Calculated properties

Within DFT-r2SCAN, the H-decorated V_O near the interface between the (001) face of monoclinic HfO₂ and amorphous SiO₂ (0.6 Å into the amorphous SiO2 from interface 1) (remark: one site in one model; the passivant doesn't stay bonded at the defect; a nearby site is lower; a lower state of another sort isn't counted; includes a wider rearrangement of the stack; the same calculation in HSE06 missed its lab check) is found to have a (+3/+1) charge transition level above the VBM of monoclinic HfO₂ of 2.18 eV.